HfNb2Si2C5 (space group P3m1)
functional: r2SCAN+D3(BJ)-ATM
calculated Eg: 0.00 eV

Al₅As₃PSb (space group #160)
functional: PET-OMat-S (machine-learned potential)
stiffness matrix element C44: 33.23 GPa
Poisson's ratio (Voigt–Reuss–Hill average): 0.258
HV (empirical estimate): 5.616 GPa
longitudinal acoustic velocity (polycrystalline average): 5.695 km s⁻¹
shear sound speed (polycrystalline): 3.253 km s⁻¹
θD from elastic constants: 372.0 K